crystal & symmetry & system & theory & remark & result \\
\hline
MgHf3N4 & Pm-3m, cubic & - & hybrid DFT (HSE06) & - & DOS near EF (about ±0.2 eV) 0.126 states/eV per atom \\
Cd4Hg2S4TeSe & P1, triclinic & +3% biaxial strain in the (001) plane & DFT (r2SCAN) & - & lowest optical phonon frequency at Γ (imaginary shown as negative) 24.80 1/cm \\
CsTlO2 & R3m, rhombohedral & - & PET-OMAD-S (machine-learned potential) & - & compression modulus 75 GPa \\
Sr2PtH4 & I4/mmm, tetragonal & - & hybrid DFT (HSE06) & without LO-TO splitting & highest-frequency Γ mode without LO–TO splitting 2054 1/cm \\
CaO2 & C2/c, monoclinic & - & PET-OMAD-S (machine-learned potential) & - & compression modulus 95 GPa \\
NiIr3Co4 & C222, orthorhombic & - & DFT (LDA) & - & net magnetic moment μ 0.64 μB/atom \\
Ti3Ir2NiGa2Al & Amm2, orthorhombic & - & DFT-PBEsol & - & lowest optical phonon frequency at Γ (imaginary shown as negative) 100.5 1/cm \\
LiInS2 & P-3m1, trigonal & - & DFT-PBEsol & - & static dielectric constant κ 18.8 \\
Na3IF2 & P-3m1, trigonal & - & SOGGA11 & - & formation energy from the elements -1.94 eV/atom \\
InGaAl2P3As & Cm, monoclinic & - & DFT (r2SCAN) & - & lowest optical phonon frequency at Γ (imaginary shown as negative) 96.98 1/cm; ε∞ (isotropic average) 8.702; long-wavelength index of refraction (isotropic average) 2.950 \\
Cs2Li2SeTe & P4mm, tetragonal & - & DFT-PBEsol & - & calculated lowest direct bandgap 2.272 eV \\
RaMgBiH & P3m1, trigonal & - & DFT-PBEsol & - & static dielectric constant κ 16.5 \\